DFT results

[HSE06] an In dangling bond (backed by two P and one O) with added OH near the interface of HfO2 on In-terminated InP(001), 1.0 Å into the InP from interface 2, the lower cation-terminated (001) face of InP against HfO2 (remark: one site in one model; the site was built around H, so may be tight; a lower structure may be missing; the passivant also bonds to other atoms; its depth differs with its charge; not checked against measurements): passivation reaction energy (negative if exothermic) exchanging atoms with O2 molecules and H2 molecules (Fermi level at mid-gap of InP) = -1.99 eV, passivation reaction energy (negative if exothermic) from H2O, releasing 1/2 H2 (Fermi level at mid-gap of InP) = 0.63 eV
[HSE06] a Si dangling bond (backed by one Ge, one O and one Si) with added OH near the interface of SiO2 on Si0.5Ge0.5(001) strained to Si, 0.7 Å into the Si0.5Ge0.5 from interface 2 (remark: one site in one model; the site was built around H, so may be tight; a lower structure may be missing; not checked against measurements): passivation reaction energy (negative if exothermic) exchanging atoms with O2 molecules and H2 molecules (Fermi level at mid-gap of Si0.5Ge0.5) = -3.98 eV, passivation reaction energy (negative if exothermic) from H2O, releasing 1/2 H2 (Fermi level at mid-gap of Si0.5Ge0.5) = -1.36 eV